{"compound": "pristine Ru(0001)", "system": "RuO4 adsorbed on a full inhibitor layer of CF3COOH (bound by CF3COOH → C2O2F3* + ½ H2; 6.3 per nm²), less one molecule per cell,, 1.57 nm² cell", "method": "optB88-vdW//r²SCAN+rVV10", "remark": "not checked against measurements; it binds more strongly between the inhibitors", "non-dissociative adsorption energy (negative if bound) [eV]": -0.31}
{"compound": "interstitial Se inside the layer in free-standing monolayer WSe2 (2H) under 2% biaxial tension", "method": "rev-vdW-DF2", "remark": "the same atoms are lower as another defect; not checked against measurements", "binding energy of the free neutral atom to the sheet (positive if bound) [eV]": -1.94}
{"compound": "beta-silicon carbide", "system": "Cr atom occupying a Si lattice site (Cr(Si)), charge +2, no free-carrier scattering, 1e20 defects/cm³", "method": "PBEsol (partly with r²SCAN force constants) + T-matrix and Boltzmann transport", "remark": "the same calculation in r2SCAN missed its lab check on dopants that give free carriers; the defect's scattering is probably a little low; may not be converged in the phonon mesh; from a small supercell, whose images affect the defect strongly", "reduction in lattice thermal conductivity at 300 K [%]": 47, "additional thermal resistivity at 300 K [m K/kW]": 1.8}
{"compound": "H diffusion along the fcc Rh Σ3[1-10](111) STGB", "method": "PBEsol", "remark": "the same calculation in r2SCAN missed its lab check", "diffusion barrier of interstitial H along [1-10] [eV]": 0.46, "diffusion barrier of interstitial H along [11-2] [eV]": 0.46}